r²SCAN gives Hf5Al3N (P6_3/mcm, No. 193) a D_calc of 10.33 g/cm³, an energy above the lowest-energy combination of other phases of 50 meV/atom, a cohesive energy (E_coh) of 6.01 eV atom⁻¹ and a total DOS at the Fermi energy of 0.56 per eV per atom. r²SCAN predicts that Mn2FeB2 (I-4m2, No. 119) has a D_calc of 6.88 g/cm³, an energy above the lowest-energy combination of other phases of 35 meV/atom, a cohesive energy (E_coh) of 5.04 eV atom⁻¹ and a total DOS at the Fermi energy of 0.36 per eV per atom. r²SCAN predicts that orthorhombic LaGaO3 (Pnma) has a D_calc of 7.21 g/cm³, an energy above the lowest-energy combination of other phases of -16 meV/atom and a cohesive energy (E_coh) of 6.02 eV atom⁻¹. In experiments on it, the density is 7.208 g/cm³ (perovskite, from unit-cell volume). r²SCAN gives HfTaNi2Al2 (Cmc2_1, No. 36) a D_calc of 10.15 g/cm³, an energy above the lowest-energy combination of other phases of 76 meV/atom, a cohesive energy (E_coh) of 5.64 eV atom⁻¹ and a total DOS at the Fermi energy of 0.79 per eV per atom. r²SCAN predicts that ZrNi2Be3 (Cmmm, No. 65) has a D_calc of 5.91 g/cm³, an energy above the lowest-energy combination of other phases of 47 meV/atom, a cohesive energy (E_coh) of 4.80 eV atom⁻¹ and a total DOS at the Fermi energy of 0.54 per eV per atom. r²SCAN gives HfRuRh2In2 (P4/nmm, No. 129) a D_calc of 11.99 g/cm³, an energy above the lowest-energy combination of other phases of -3 meV/atom, a cohesive energy (E_coh) of 5.39 eV atom⁻¹ and a total DOS at the Fermi energy of 0.30 per eV per atom. r²SCAN predicts that Y3Ni2IrAl3 (P-62m, No. 189) has a D_calc of 6.52 g/cm³, an energy above the lowest-energy combination of other phases of 45 meV/atom, a cohesive energy (E_coh) of 5.09 eV atom⁻¹ and a total DOS at the Fermi energy of 0.72 per eV per atom. r²SCAN predicts that MgIn2GeN4 (I-42m) has a D_calc of 5.84 g/cm³, an energy above the lowest-energy combination of other phases of 40 meV/atom and a cohesive energy (E_coh) of 4.07 eV atom⁻¹. r²SCAN gives Ta2Nb10SnC4P7 (P-6m2) a D_calc of 7.89 g/cm³, an energy above the lowest-energy combination of other phases of 52 meV/atom, a cohesive energy (E_coh) of 6.60 eV atom⁻¹ and a total DOS at the Fermi energy of 0.37 per eV per atom. r²SCAN gives YB3 (Pmc21) a D_calc of 4.57 g/cm³, an energy above the lowest-energy combination of other phases of 64 meV/atom, a cohesive energy (E_coh) of 6.27 eV atom⁻¹ and a total DOS at the Fermi energy of 0.14 per eV per atom. r²SCAN gives Sc2B2O (R-3m) a D_calc of 4.07 g/cm³, an energy above the lowest-energy combination of other phases of -46 meV/atom, a cohesive energy (E_coh) of 6.53 eV atom⁻¹ and a total DOS at the Fermi energy of 0.25 per eV per atom. r²SCAN predicts that ThCoC2 (Amm2, No. 38) has a D_calc of 9.96 g/cm³, a cohesive energy (E_coh) of 6.80 eV atom⁻¹ and a total DOS at the Fermi energy of 0.48 per eV per atom. r²SCAN predicts that Ti3P (I-4, No. 82) has a D_calc of 4.72 g/cm³, an energy above the lowest-energy combination of other phases of 16 meV/atom, a cohesive energy (E_coh) of 5.27 eV atom⁻¹ and a total DOS at the Fermi energy of 0.62 per eV per atom. In experiments on Ti3P (P42/n), the density is 4.64 g/cm³ (X-ray). r2SCAN+rVV10 gives MgBe2N2 (P-3m1, No. 164) a D_calc of 3.09 g/cm³, an energy above the lowest-energy combination of other phases of -100 meV/atom and a cohesive energy (E_coh) of 5.09 eV atom⁻¹. r²SCAN gives Pd4InSn (Pmc2_1, No. 26) a D_calc of 10.96 g/cm³, an energy above the lowest-energy combination of other phases of -12 meV/atom, a cohesive energy (E_coh) of 4.24 eV atom⁻¹ and a total DOS at the Fermi energy of 0.24 per eV per atom. r²SCAN gives TaNiB (Pnma) a D_calc of 12.79 g/cm³, an energy above the lowest-energy combination of other phases of -29 meV/atom, a cohesive energy (E_coh) of 6.94 eV atom⁻¹ and a total DOS at the Fermi energy of 0.08 per eV per atom. r²SCAN predicts that LaBN2 (P-1, No. 2) has a D_calc of 5.78 g/cm³, an energy above the lowest-energy combination of other phases of -12 meV/atom and a cohesive energy (E_coh) of 6.49 eV atom⁻¹. r2SCAN+rVV10 predicts that Sc5W2AlB8C2 (P-6m2, No. 187) has a D_calc of 6.19 g/cm³, an energy above the lowest-energy combination of other phases of 41 meV/atom, a cohesive energy (E_coh) of 6.71 eV atom⁻¹ and a total DOS at the Fermi energy of 0.41 per eV per atom. r2SCAN+rVV10 predicts that In3BrF2 (Pn-3m) has a D_calc of 3.86 g/cm³ and a cohesive energy (E_coh) of 3.22 eV atom⁻¹. PBEsol gives Ca4PtSn3 (P4/mmm) a D_calc of 5.87 g/cm³, an energy above the lowest-energy combination of other phases of 76 meV/atom and a total DOS at the Fermi energy of 0.34 per eV per atom. r²SCAN predicts that Zr6Hg2O (Fm-3m, No. 225) has a D_calc of 9.00 g/cm³, an energy above the lowest-energy combination of other phases of 90 meV/atom, a cohesive energy (E_coh) of 4.94 eV atom⁻¹ and a total DOS at the Fermi energy of 1.15 per eV per atom. r²SCAN gives Er2RuIr (P4/mmm) a D_calc of 13.79 g/cm³, an energy above the lowest-energy combination of other phases of 23 meV/atom and a total DOS at the Fermi energy of 0.42 per eV per atom. r²SCAN gives HfSi (I4_1/amd, No. 141) a D_calc of 10.16 g/cm³, an energy above the lowest-energy combination of other phases of 11 meV/atom, a cohesive energy (E_coh) of 6.36 eV atom⁻¹ and a total DOS at the Fermi energy of 0.26 per eV per atom. Measurements on HfSi (FeB type, Pnma) find a density of 10.27 g/cm³. r²SCAN gives CaCdHf2O6 (Pmc2_1, No. 26) a D_calc of 8.01 g/cm³, an energy above the lowest-energy combination of other phases of 5 meV/atom and a cohesive energy (E_coh) of 6.51 eV atom⁻¹. r²SCAN predicts that MgPdP (F-43m) has a D_calc of 5.31 g/cm³, an energy above the lowest-energy combination of other phases of 144 meV/atom, a cohesive energy (E_coh) of 3.63 eV atom⁻¹ and a total DOS at the Fermi energy of 0.51 per eV per atom. r2SCAN+rVV10 predicts that Cd3Te2Se (Cc) has a D_calc of 5.73 g/cm³, an energy above the lowest-energy combination of other phases of 7 meV/atom and a cohesive energy (E_coh) of 2.52 eV atom⁻¹. r²SCAN gives tetragonal SrCuO2 a D_calc of 5.78 g/cm³, an energy above the lowest-energy combination of other phases of 9 meV/atom and a cohesive energy (E_coh) of 4.77 eV atom⁻¹. Measurements on SrCuO2 (Cmcm) find a density of 5.32 g/cm³ (single crystal, X-ray density). r²SCAN predicts that Ti6Sn2N (Fm-3m, No. 225) has a D_calc of 6.18 g/cm³, an energy above the lowest-energy combination of other phases of 55 meV/atom, a cohesive energy (E_coh) of 5.09 eV atom⁻¹ and a total DOS at the Fermi energy of 0.47 per eV per atom. r²SCAN predicts that CaCo2O4 (P2_1/m, No. 11) has a D_calc of 4.95 g/cm³, an energy above the lowest-energy combination of other phases of -36 meV/atom and a cohesive energy (E_coh) of 5.19 eV atom⁻¹. r²SCAN gives Fe5Co4Al (P4mm, No. 99) a D_calc of 7.75 g/cm³, a cohesive energy (E_coh) of 4.80 eV atom⁻¹ and a total DOS at the Fermi energy of 0.358 per eV per atom. r2SCAN+rVV10 gives Zr6CuSn2 (Cmcm, No. 63) a D_calc of 7.45 g/cm³, an energy above the lowest-energy combination of other phases of 68 meV/atom, a cohesive energy (E_coh) of 5.59 eV atom⁻¹ and a total DOS at the Fermi energy of 1.03 per eV per atom. r²SCAN gives Ni3Al (I4/mmm, No. 139) a D_calc of 7.65 g/cm³, an energy above the lowest-energy combination of other phases of 52 meV/atom, a cohesive energy (E_coh) of 4.76 eV atom⁻¹ and a total DOS at the Fermi energy of 1.25 per eV per atom. Measurements on Ni3Al (L1_2, Pm-3m) find a cohesive energy of 4.62 eV per atom. Measurements on Ni3Al (Pm-3m) find a density of 7.5 g/cm³.